First-principles data

trigonal AlBNP (space group P3m1) (at p = 10 GPa) was studied in LDA, where its cell volume per atom equals 10.7 Å3/atom.
monoclinic ordered Zr0.5Ti0.5Si (space group P2_1/m) was studied in PET-OMat-S (machine-learned potential), where its G_VRH equals 88.54 GPa, its Young's modulus E in the Hill approximation equals 219.6 GPa, its νH equals 0.240, its polycrystalline longitudinal sound velocity equals 7.244 km/s, its shear sound speed (polycrystalline) equals 4.237 km/s and its θD from the mean sound velocity equals 550.2 K.